trigonal Co2 Ni1 Sn2 [#156]; HSE06 hybrid DFT; atomic volume 15.0 Å³ per atom
trigonal S2 Se4 Si1 Sn2 [#156], P = 3 GPa; rVV10 (remark: doubtful: the gap is so narrow that the bands may be crossed or inverted); theoretical direct band gap 0.499 eV
InGa2AlSbP3 [Pm]; r2SCAN meta-GGA; orientationally averaged effective hole mass (harmonic average) 0.206 m₀; max. Γ phonon freq. (computed cell) 415.7 1/cm; mixing energy relative to Ga3AlSbP3 and In3AlSbP3 in the Pm structure -7.869 meV/atom
trigonal I1 O6 Pt1 Rb1 [#149]; DFT (PBEsol); atomic volume 16.5 Å³ per atom
orthorhombic As1 Cs1 H2 [#38]; PET-OMat-S+D3(BJ) (machine-learned potential); atomic volume 23.0 Å³ per atom
orthorhombic Al1 Ga2 P1 Sb2 [#44]; DFT (PBEsol); orientationally averaged effective hole mass (harmonic average) 0.126 m₀; G_VRH 35.72 GPa; E_Hill 89.83 GPa; isotropic Poisson ratio (VRH) 0.258; theoretical Vickers hardness (Hv, empirical model) 5.393 GPa
tetragonal Ir1 Ru1 W2 [#139]; MACE-MPA-0 (machine-learned potential); formation energy from the elements -0.13 eV per atom
tetragonal As1 Br5 Rb2 [#107]; r2SCAN meta-GGA; ρ 3.626 g cm⁻³; mean NN distance 2.834 Å; cell parameter a 7.919 Å; unit-cell parameter c 9.426 Å; average bond length from Rb to its 10 closest atoms 3.722 Å
tetragonal Cl5 Ga1 K2 [#107]; r²SCAN+D3(BJ)-ATM; average ε∞ 2.539; n_avg (long-wavelength limit, mean over directions) 1.593; extraordinary minus ordinary refractive index -0.058
orthorhombic Co1 Mg4 Ni1 Sc4 [#65]; DFT (PBEsol); atomic volume 19.6 Å³ per atom
orthorhombic Sc3 Se2 Si1 [#71]; mBEEF; atomic volume 20.8 Å³ per atom
tetragonal Ca1 Ge1 P2 [#122]; MS0; atomic volume 23.4 Å³ per atom
orthorhombic Br4 In3 Tl1 [#65]; r²SCAN+SOC; formation energy from the elements -0.84 eV per atom
monoclinic As1 Ru1 Te1 [#14], under +1.8% shear between [100] and [010]; DFT (PBEsol); frequency of the lowest Γ-point optical mode (negative values denote imaginary frequencies) 96.14 1/cm
orthorhombic Al1 In1 P1 Sb1 [#25], at the lattice parameters of InGaPSb; HSE12s; theoretical E_gap 0.93 eV
HfCo2Ag [P4/mmm], on the lattice of HfCo2Cu; PET-OMat-S (machine-learned potential); frequency of the lowest Γ-point optical mode (negative values denote imaginary frequencies) 128.3 1/cm